Q: What does r2SCAN give for La1 O3 Sc1 (No. 74) (remark: without LO-TO splitting)?
A: The top optical phonon is 694 cm⁻¹.

Q: What does SevenNet-0 (machine-learned potential) give for As1 Au1 La1 (No. 156) (remark: doubtful)?
A: The elastic constant C44 is 17.24 GPa, the Poisson's ratio (Hill average) is 0.399, the longitudinal speed of sound in a polycrystal is 3.528 km/s, the transverse speed of sound in a polycrystal is 1.448 km/s and the elastic Debye temperature is 168.7 K.

Q: What does PBEsol give for Be2 S2 Se1 Te3 Zn4 (No. 5)?
A: The mean electronic relative permittivity is 7.615 and the long-wavelength refractive index (mean over directions) is 2.760.

Task: estimate the vdW-DF-cx result for La1 Ni2 Si2 (No. 139).
Answer: volume 16.1 Å³ per atom

Q: What does SevenNet-l3i5 (machine-learned potential) give for Ag2 Au3 (No. 12) (+2.4% (001) biaxial strain)?
A: The volume is 18.3 Å³ per atom.

Q: What does HSE06 give for In2Al5P4As3 (R3m)?
A: The volume is 22.9 Å³ per atom.

Q: What does r2SCAN give for LuYO4 (Cm)?
A: The lattice constant a is 6.770 Å, the lattice constant b is 3.650 Å, the lattice constant c is 6.102 Å, the density is 7.262 g/cm³, the mean distance to the nearest neighbour is 1.974 Å and the β of the conventional cell is 96.04 °.

Task: estimate the r2SCAN result for ordered In₀.₂Al₀.₈P (No. 44) (remark: doubtful).
Answer: mean electron mass 0.34 electron masses